Simulation summary

Q: What does HSE06 ΔSCF on r²SCAN geometries give for a Ga atom (with a share of the trapped electrons; neighbours O at 1.88, 1.91 and 1.93 Å; nearest metal In at 2.62 Å; 3.0 Å from the defect) at interstitial H (charge -1; as a hydroxyl; nearest metals Ga at 2.6 Å, Ga at 2.7 Å, Zn at 2.8 Å, In at 2.9 Å and In at 3.0 Å) in amorphous InGaZnO4 of low density (5.53 g/cm³) (remark: not checked against measurements; a learned potential made the glass; metals trap two of the electrons, and in HSE06 such forms are almost never as stable as charge +1; includes a lasting rearrangement of the glass; without the cell's charged background, about 0.2 eV higher per unit of positive charge)?
A: The XPS chemical shift ΔEb of the Ga 2p level relative to its mean in the defect-free film is -0.34 eV.

Task: estimate the r²SCAN ΔSCF on HSE06 geometries result for a Ga atom (bonded to 1 H at 1.54 Å and 3 N at 1.96 to 1.97 Å; 0.9 Å into the GaN from the interface at the Ga face (0001) of GaN) in a stack of Al2O3 on (0001)-oriented GaN (remark: atoms' shifts narrowly missed their lab check; one small model of the interface; the glass has partly ordered).
Answer: Ga 2p core-electron binding energy shift (ΔCEBE), with the GaN interior average set to zero -0.27 eV

Q: What does r²SCAN ΔSCF on HSE06 geometries give for a Ga atom (bonded to 4 O at 1.77 to 2.08 Å; 5.0 Å from the defect's centre; 0.1 Å into the β-Ga2O3 from the interface) at an O vacancy with added H (charge +3; 4.6 Å into the β-Ga2O3 from the interface) in a stack of amorphous Al2O3 on the (-201) surface of β-Ga2O3 (remark: atoms' shifts narrowly missed their lab check; one small model of the interface; the glass has partly ordered; includes a wider rearrangement of the stack; atoms move off their sites; the passivant doesn't stay bonded at the defect)?
A: The Ga 2p BE shift vs. the same atom without the defect is 1.31 eV.

Task: estimate the PBEsol ΔSCF on HSE06 geometries result for a Ga atom (bonded to 1 N at 1.89 Å and 4 O at 1.91 to 2.15 Å; bonded to the added N; 1.0 Å into the amorphous InGaZnO4 from the interface) at an O vacancy with added N (charge -1; 0.1 Å into the amorphous InGaZnO4 from the interface) in a stack of a-Al2O3-coated a-InGaZnO4 (remark: atoms' shifts narrowly missed their lab check; one small model of the interface; includes a wider rearrangement of the stack).
Answer: Ga 2p binding energy shift relative to the average inside the defect-free amorphous InGaZnO4 -0.29 eV, ΔE_init(Ga 2p) relative to the mean binding energy inside defect-free a-InGaZnO4 -0.22 eV and final-state contribution to the Ga 2p core-level shift relative to the mean line inside defect-free amorphous InGaZnO4 -0.07 eV

Q: What does r²SCAN ΔSCF give for a Ga atom (with a share of the trapped electrons; neighbours O at 1.88, 1.89 and 1.94 Å; nearest metal Zn at 2.75 Å; 1.46 Å from the defect) at an O vacancy (charge 0; the missing O was bonded to 2 In, 1 Ga and 1 Zn; nearest metals Ga at 1.5 Å, In at 1.9 Å, Zn at 2.0 Å, In at 2.6 Å and Ga at 3.0 Å) in amorphous In-Ga-Zn oxide (In:Ga:Zn = 3:1:2) (remark: not checked against measurements; a learned potential made the glass)?
A: The XPS chemical shift ΔEb of the Ga 2p level relative to its mean in the defect-free film is -0.49 eV.

Q: What does HSE06 ΔSCF on r²SCAN geometries give for interstitial F in wurtzite GaN in P63mc (charge +1, atom: Ga with 4 N at 1.88 to 2.44 Å and 1 F at 1.92 Å, 1.9 Å from the defect) (remark: such values missed their lab check, which had only other elements)?
A: The Ga 2p core-level shift (CLS) referenced to the ideal bulk crystal is 0.94 eV.

Task: estimate the LAK ΔSCF on r²SCAN geometries result for a Ga atom (neighbours O at 1.83, 1.88 and 1.90 Å; H at 1.56 Å; nearest metal Zn at 2.95 Å; 1.56 Å from the defect) at an O vacancy holding two H (charge +2; as one H on metal and a hydroxyl; the missing O was bonded to 2 Ga and 2 Zn; nearest metals Ga at 1.8 Å, Zn at 2.6 Å, Zn at 2.9 Å, Ga at 3.0 Å and Zn at 3.1 Å) in amorphous Ga-Zn-O with Ga:Zn = 1:1 (remark: not checked against measurements; a learned potential made the glass; without the cell's charged background, about 0.2 eV higher per unit of positive charge).
Answer: XPS chemical shift ΔEb of the Ga 2p level relative to its mean in the defect-free film 0.06 eV

Q: What does r²SCAN ΔSCF give for a Ga atom (neighbours O at 1.84, 1.88 and 1.93 Å; H at 1.56 Å; nearest metal Zn at 3.02 Å; 1.56 Å from the defect) at an O vacancy holding one H (charge -1; as H on metal; the missing O was bonded to 2 Ga and 2 Zn; nearest metals Ga at 1.8 Å, Ga at 2.2 Å, Zn at 2.4 Å, Zn at 2.6 Å and Zn at 2.9 Å) in amorphous multicomponent oxide with In, Ga and Zn cations in a mole ratio of 1:3:6 (remark: not checked against measurements; a learned potential made the glass; metals trap two of the electrons, and in HSE06 such forms are almost never as stable as charge +1; without the cell's charged background, about 0.2 eV higher per unit of positive charge)?
A: The XPS chemical shift ΔEb of the Ga 2p level relative to its mean in the defect-free film is 0.22 eV.

Q: What does LAK ΔSCF on r²SCAN geometries give for a Ga atom (neighbours O at 1.81, 1.84, 1.85 and 1.91 Å; nearest metal Ga at 3.12 Å; 2.4 Å from the defect) at interstitial H (charge +1; as a hydroxyl; nearest metals Ga at 2.3 Å, Ga at 2.4 Å, Ga at 2.4 Å, Ga at 2.8 Å and Ga at 3.0 Å) in amorphous Ga2O3 (remark: not checked against measurements; a learned potential made the glass; without the cell's charged background, about 0.2 eV higher per unit of positive charge)?
A: The XPS chemical shift ΔEb of the Ga 2p level relative to its mean in the defect-free film is 0.53 eV.

Q: What does HSE06 ΔSCF give for a Ga atom (bonded to 4 O at 1.85 to 2.00 Å; 1.8 Å from the defect's centre; 0.8 Å into the amorphous Al2O3 from the interface) at an O vacancy with added 2 H (charge +4; 0.7 Å into the amorphous InGa3Zn2O8 from the interface) in a stack of a-Al2O3-coated a-InGa3Zn2O8 (remark: atoms' shifts narrowly missed their lab check; one small model of the interface; includes a wider rearrangement of the stack; the passivant doesn't stay bonded at the defect; includes this model's interface dipole)?
A: The Ga 2p binding energy shift relative to the average inside the defect-free amorphous InGa3Zn2O8 is 1.63 eV.

Q: What does HSE06 ΔSCF on r²SCAN geometries give for a Ga atom (with a share of the trapped electrons; neighbours O at 1.85, 1.89 and 1.92 Å; nearest metal Ga at 2.51 Å; 1.54 Å from the defect) at an O vacancy (charge 0; the missing O was bonded to 1 In and 2 Ga; nearest metals Ga at 1.5 Å, Ga at 1.6 Å, In at 2.7 Å, Zn at 3.3 Å and In at 3.5 Å) in amorphous multicomponent oxide with In, Ga and Zn cations in a mole ratio of 1:3:2 (remark: not checked against measurements; a learned potential made the glass)?
A: The XPS chemical shift ΔEb of the Ga 2p level relative to its mean in the defect-free film is -0.33 eV.

Task: estimate the r²SCAN ΔSCF result for a Ga atom (neighbours O at 1.89, 1.91, 2.04, 2.05 and 2.09 Å; nearest metal Ga at 3.02 Å; 3.66 Å from the defect) at interstitial H (charge +1; as a hydroxyl; nearest metals Ga at 2.4 Å, In at 2.5 Å, Ga at 2.6 Å, In at 2.7 Å and Ga at 2.8 Å) in amorphous In-Ga oxide (In:Ga = 1:2) (remark: not checked against measurements; a learned potential made the glass; without the cell's charged background, about 0.2 eV higher per unit of positive charge).
Answer: XPS chemical shift ΔEb of the Ga 2p level relative to its mean in the defect-free film 0.10 eV